- Sb4SeTe5 (space group C2/m), (010) surface, 8.5 Å film: PBE calculated minimum direct band gap 0.729 eV
- YInN2 (space group No. 166), neutral interstitial O, 28-atom supercell: PBEsol greatest distance moved by any host atom 0.526 angstrom
- hcp elemental ruthenium, (10-10) surface plane, d_slab = 14.0 Å: PBEsol average nearest-neighbor distance ⟨dNN⟩ 2.611 angstrom, film thickness (nucleus to nucleus) 12.21 angstrom, closest atom–atom distance 2.587 angstrom
- ordered Ta0.6Nb0.4C (space group No. 8): MACE-MPA-0 (machine-learned potential) average volume per atom 11.7 Å³ per atom
- PtCuAl4 (space group No. 97), (1 0 0) surface plane, d_slab = 12.3 Å: PBE surface energy 1.34 J/m^2
- PtCu6 (space group No. 12): MEAM (force field) average volume per atom 12.4 Å³ per atom
- Ag (space group Fm-3m), (001) surface, 10.3 Å film: PBE WF 4.19 eV; vs measured: work function = 4.64 eV (fcc, single crystal, (001) face)
- niobium(IV) selenide (space group No. 194): r2SCAN+D3(BJ)-ATM density of states within about 0.2 eV of the Fermi energy 0.891 states/eV per atom